DFT (r2SCAN) run on Sr4Pd5Zn3 (P-6m2), interstitial S (remark: with one Zn atom pushed out of its site, with the framework broken) finished: interstitial sulfur binding energy = 1.52 eV